| Formula | System | Method | Remark | E_form (q = +2, most stable site) [eV] |
|---|---|---|---|---|
| missing oxygen atom in a low-density amorphous InGaZnO₄ network of 5.53 g/cm³ | 168-atom sample no. 7, Fermi level at the conduction band minimum, against ½O2 | DD-PBE0 | a learned potential made the glass; not checked against measurements | 3.33 |